Task: estimate the B2GP-PLYP-D3(BJ)//ωB97X-D3(BJ) result for the gas-phase dissociative ionization e⁻ + In(vinyl)3 → In(vinyl)2 + C2H3⁺ + 2 e⁻ (remark: not checked against measurements).
Answer: thermochemical threshold energy at 0 K 11.67 eV

Task: estimate the ωB97M-V//ωB97X-D3(BJ) result for the gas-phase ion-pair formation e⁻ + BEt → B⁻ + C2H5⁺ + e⁻ (remark: not checked against measurements).
Answer: thermochemical threshold energy at 0 K 11.50 eV

Q: What does B2GP-PLYP-D3(BJ)//ωB97X-D3(BJ) give for the gas-phase dissociative electron attachment e⁻ + Zr(NEtMe)2 → Zr(NEtMe)⁻ + NEtMe (remark: not checked against measurements; a ground state's spin is unsure; spin-contaminated; an electronic state is unsure)?
A: The thermochemical threshold energy at 0 K is 3.56 eV.

Q: What does ωB97M-V//ωB97X-D3(BJ) give for dissociative electron capture by SiF3(OSiH3) in the gas phase giving SiF3 + SiH3O⁻ (remark: not checked against measurements)?
A: The thermochemical threshold energy at 0 K is 3.02 eV.

Q: What does PBE0-D3(BJ)//ωB97X-D3(BJ) give for the gas-phase dissociative ionization e⁻ + 1-C4H8 → CH2CHCH2CH2 + H⁺ + 2 e⁻ (parent molecule: 1-butene)?
A: The thermochemical threshold energy at 0 K is 17.78 eV.

Task: estimate the ωB97M-V//ωB97X-D3(BJ) result for the gas-phase DEA reaction CHClBr2 + e⁻ → CHClBr + Br⁻ (remark: not checked against measurements).
Answer: thermochemical threshold energy at 0 K -0.77 eV

Q: What does B2GP-PLYP-D3(BJ)//ωB97X-D3(BJ) give for the gas-phase ion-pair formation e⁻ + CH2=C=CH2 → CH2C≡CH⁺ + H⁻ + e⁻ (parent molecule: allene) (remark: not checked against measurements)?
A: The thermochemical threshold energy at 0 K is 11.85 eV.

Q: What does PBE0-D3(BJ)//ωB97X-D3(BJ) give for the Li⁺ + H + 2e⁻ channel of gas-phase LiH electron ionization (remark: not checked against measurements)?
A: The thermochemical threshold energy at 0 K is 7.73 eV.

Task: estimate the CCSD(T)//ωB97X-D3(BJ) result for the gas-phase EI fragmentation pathway MnO2Cl + e⁻ → MnOCl + O⁺ + 2e⁻ (remark: not checked against measurements; a large triples correction; a ground state's spin is unsure; spin-contaminated).
Answer: thermochemical threshold energy at 0 K 17.66 eV

Q: What does B2GP-PLYP-D3(BJ)//ωB97X-D3(BJ) give for the gas-phase dissociative ionization e⁻ + HfCl(OMe) → Hf(OMe) + Cl⁺ + 2 e⁻ (remark: not checked against measurements; the spin-orbit correction may lower a closed shell slightly too much)?
A: The thermochemical threshold energy at 0 K is 18.17 eV.

Q: What does B2GP-PLYP-D3(BJ)//ωB97X-D3(BJ) give for the gas-phase DEA channel CF3CH2I + e⁻ → CF3⁻ + CH2I (parent molecule: 1,1,1-trifluoro-2-iodoethane) (remark: not checked against measurements)?
A: The thermochemical threshold energy at 0 K is 2.37 eV.

Q: What does CCSD(T)//ωB97X-D3(BJ) give for the electron-induced dipolar dissociation of gaseous IrOBr into O⁻ and IrBr⁺ (remark: not checked against measurements; some of this molecule's thresholds have a large triples correction; spin-contaminated)?
A: The thermochemical threshold energy at 0 K is 12.76 eV.